Ba3Hf3Al2C2 [P-4m2] by DFT (r2SCAN) → density of states within about 0.2 eV of the Fermi energy 0.468 states/eV per atom
InGaAlP3 [Cm] by DFT (PBE) → calculated direct band gap 1.662 eV
PbHgTe2 [R-3m], at 2 GPa by DFT (r2SCAN) → density of states within about 0.2 eV of the Fermi energy 0.323 states/eV per atom, avg. Fermi velocity vF 6.632 10⁵ m/s
HgZnSSe [R3m], -1% uniaxial strain along [0001] by DFT (PBEsol) → E_strain 0.681 meV per atom, uniaxial stress (tension positive) -0.802 GPa
PbNbO3 [Pm-3m] by WC → density of states within about 0.2 eV of the Fermi energy 0.398 states/eV per atom
cubic perovskite RbFeF3 by MS2 (remark: not the ground state) → net spin moment 0.00 μB/atom; vs measured: RbFeF3 (phase not stated): saturation moment per atom = 0.103 μB (1.46 K, weak spontaneous moment)
Mo2N [I41/amd], +2% biaxial strain in the (001) plane by DFT (PBEsol) → calculated band-gap energy 0.00 eV; vs measured: unstrained Mo2N (phase not stated): band gap = 0 eV (a metal, no gap)
RbBiO2 [R-3m] by DFT (PBE) → theoretical density 7.084 g/cm3, average nearest-neighbor distance 2.581 Å, a-axis lattice constant 3.661 Å, c lattice constant 19.78 Å, average nearest-neighbor distance at the 6-coordinate Rb site 2.930 Å
OsRuB4 [Pmm2], +1% biaxial strain in the (001) plane by DFT (r2SCAN) → volume per atom 9.2 Å^3/atom
PdAs6H12O4 [C2/m] by DFT (PBEsol) → calculated band-gap energy 1.04 eV
CoPdGeSi [P4mm] by rev-vdW-DF2 → volume per atom 13.5 Å^3/atom
Li2TaNbO6 [R-3] by rSCAN → hole conductivity effective mass (directional harmonic mean) 1.723 m_e
Ga3AlIn2N6 [P31m], +3% uniaxial strain along [1-100], other dimensions held by PW91 → conduction-band effective mass 0.13 m_e
AlH3 [R-3c], +2% uniaxial strain along [0001], other dimensions held by DFT (r2SCAN) → conduction-band effective mass 0.32 m_e
GeSe, two-dimensional crystal by HSE06@PBE → calculated direct band gap 1.247 eV
LaLuAl2O6 [Imm2] by MACE-MPA-0 (machine-learned potential) → lowest optical-branch frequency at the BZ center (negative for an imaginary mode) -53.25 cm^-1
jadeite (NaAlSi2O6), +1.5% biaxial strain in the (001) plane by HSE06@PBE → calculated band-gap energy 7.23 eV
Pt2BeGe [Fm-3m] by DFT (PBEsol) → volume per atom 13.5 Å^3/atom
InTaCl8 [P2] by PET-OMat-S+D3(BJ) (machine-learned potential) → volume per atom 27.8 Å^3/atom
Cd3S2Se [P3m1] by DFT (PBE) → hole conductivity effective mass (directional harmonic mean) 0.314 m_e
rock-salt BaO, at 4 GPa by DFT (r2SCAN) → a-axis lattice constant 5.495 Å, theoretical density 6.137 g/cm3, average nearest-neighbor distance 2.748 Å, shortest bond length from Ba to its first coordination sphere 2.748 Å, largest Ba–ligand distance in the first coordination shell 2.748 Å, volume strain εV -4.669 %; vs measured: BaO (halite type, Fm-3m) at ambient pressure: density = 6.02 g/cm³; BaO (rock salt, Fm-3m) at ambient pressure: a = 5.53 Å
TaVRe2 [P2/m] by DFT (PBE) → E_form -0.20 eV per atom
SnMoSe2Te2 [P3m1] by PBE+D3(BJ) → volume per atom 24.7 Å^3/atom
HfZrO4 [Cmmm] by DFT (PBE) → volume per atom 12.9 Å^3/atom